DFT results

## Mo(110) slab with a p(2×1) array of O adatoms in threefold-coordinated hollows (½ monolayer), N atom (bonded to 2 C) of intact adsorbed 1,2,4-triazole, coverage 0.89 per nm²
r2SCAN+rVV10 results
shortest bond length N-C: 1.33 Å
longest bond length N-C: 1.34 Å
height above the adsorbate-free surface's top heavy atom: 3.3 Å

## amorphous InGaZnO_x (In/Ga/Zn molar ratio 1/1/2), Ga atom (bonded to 4 O; 3.97 Å from the defect) at interstitial H (charge +1; as a hydroxyl; nearest metals Ga at 2.4 Å, Zn at 2.5 Å, Ga at 3.2 Å, In at 3.3 Å and In at 3.6 Å)
HSE06 on r2SCAN geometries results
remark: such values missed their lab check; a learned potential made the glass
quadrupole coupling C_Q of ⁷¹Ga: 6.7 MHz